I$_{2}$OPo (space group P2$_{1}$/m, no. 11) by r²SCAN => ε$_{elec}$ from r2SCAN 6.71
Si: the Si(001) surface with 1 F added and 3 Si removed, structure c3ea34 by our DFT code (PBEsol) => E − E$_{initial}$ -1.15 eV
HfO2: monoclinic HfO2 with 1 O and 4 H added, in charge state +2, structure 6d997c by our DFT code (PBEsol) => E − E$_{initial}$ -0.16 eV
titanium nitride fluoride (space group I4$_{1}$md, no. 109) by r²SCAN+D4 => total magnetic moment per atom 0.00 Bohr magnetons per atom
Ge$_{2}$N$_{3}$Na (space group Cc, no. 9), H$_\text{i}$ defect by r²SCAN, against HSE06's band edges => acceptor ionisation energy (E$_{A}$ − E$_{V}$) 3.03 eV
dirubidium molybdate (space group C2/m, no. 12) by r²SCAN => total magnetic moment per atom 0.00 Bohr magnetons per atom
rock-salt scandium monosulphide(100) surface (space group Fm-3m, no. 225) by r²SCAN => surface formation energy 0.59 J m⁻²
O$_{6}$RhSr$_{2}$Ta (space group P2$_{1}$/c, no. 14) by r²SCAN+rVV10 => density ρ 7.43 g/cm³, energy relative to competing phases -36 meV atom⁻¹, atomisation energy per atom 6.32 eV/atom
Pa3Ta (space group Pm-3m) by GGA-PBE => total magnetic moment per atom 0.00 Bohr magnetons per atom
CaHBr (space group P4/nmm) by HSE => theoretical band gap 5.37 eV
Tb2ThNi2 (space group C2/m) by r²SCAN (remark: 4f moments left out) => maximum atomic magnetic moment μ$_{max}$ 0.11 μ_B, magnetisation μ$_{0M}$ 0.06 T, absolute value of the spin polarization at E$_{F}$ 20 %
BaN$_{2}$Ta(10-14) surface (space group R-3m, no. 166) by GGA-PBE => surface formation energy 0.36 J m⁻²
AcNi2Ga3 (space group Cmcm), (110) surface by RPBE => E$_{ads}$(dissociated CH$_{4}$, adjacent fragments, RPBE) 0.44 eV
CeCo4B4-type Rh4DyB4 by r²SCAN => formation energy from the elements -0.65 eV/atom
ClMgSi (space group P-3m1, no. 164) by r²SCAN+rVV10 => V/N 23.9 Å³ per atom
InAsO4 (space group Cmcm) by r²SCAN+rVV10 => density ρ 5.46 g/cm³, atomisation energy per atom 4.49 eV/atom
CH3SH on a Sn–Ge dimer of Si(100) at −1% strain by PySCF (PBE-D3) => E$_{bind}$ (molecular adsorption) 0.679 eV, H-transfer activation energy E$_{a}$ 0.339 eV, binding energy of the dissociated molecule 1.67 eV, energy released on dissociation 0.988 eV
As$_{4}$P$_{2}$Pt$_{4}$Tl (space group Cc, no. 9) by r²SCAN => total magnetic moment per atom 0.00 Bohr magnetons per atom
In$_{2}$Pt$_{3}$ (space group R-3m, no. 166) by r²SCAN => V/N 18.9 Å³ per atom
Cs2Zn2O3 (space group C2/m) by the study of doping limits (r²SCAN, against HSE06's band edges) => n-type pinning energy below the CBM -0.04 eV, p-type doping limit relative to the valence band maximum 0.41 eV
corderoite (Cl$_{2}$Hg$_{3}$S$_{2}$) (space group I2$_{1}$3, no. 199) by r²SCAN => density ρ 6.60 g/cm³, energy relative to competing phases -64 meV atom⁻¹, atomisation energy per atom 1.96 eV/atom; vs experiment: density 6.845 g/cm³ (corderoite, calculated from X-ray cell)
Pb$_{4}$Pd$_{3}$ (space group P-3m1, no. 164) by r²SCAN+rVV10 => V/N 23.3 Å³ per atom
KLi$_{5}$O$_{3}$ (space group P4/nmm, no. 129) by r²SCAN+rVV10 => theoretical band gap 3.95 eV
N$_{8}$Ti$_{7}$ (space group Cmmm, no. 65) by r²SCAN => density ρ 4.96 g/cm³, atomisation energy per atom 6.56 eV/atom, N(E$_{F}$) 0.34 per eV per atom
AcCoO$_{3}$ (space group Pm-3m, no. 221) by r²SCAN => bulk modulus K 171 GPa
PaPd2Sn (space group Fm-3m) by r²SCAN => maximum atomic magnetic moment μ$_{max}$ 0.60 μ_B, magnetisation μ$_{0M}$ 0.11 T, absolute value of the spin polarization at E$_{F}$ 12 %, magnetic energy difference ΔE = E$_{other}$ − E$_{FM}$ (lowest-energy other order) 16 meV per magnetic atom
Ag$_{2}$O$_{4}$TiZn (space group C2/m, no. 12) by HSE => theoretical band gap 2.37 eV
CsCl-type ruthenium monosilicide(211) surface by r²SCAN+rVV10 => surface formation energy 2.36 J m⁻²
Co$_{2}$Si$_{2}$Tb(103) surface (space group I4/mmm, no. 139), non-spin-polarized by r²SCAN => electron work function 4.12 eV
K6CdO4 (space group P63mc) by r²SCAN => total magnetic moment per atom 0.00 Bohr magnetons per atom
As$_{12}$ScTi$_{10}$ (space group P3m1, no. 156), compare: mixture by BEEF-vdW => formation energy calculated with the BEEF-vdW functional -0.821 eV/atom, Bayesian error estimate for the energy of formation (BEEF-vdW) 0.162 eV/atom, ensemble uncertainty of the reaction energy for formation from the competing phases 11 meV atom⁻¹, ensemble fraction with E < E(competing-phase mixture) 0.0 %
F$_{2}$LaOTl (space group R-3m, no. 166) by vdW-DF-cx => total magnetic moment per atom 0.00 Bohr magnetons per atom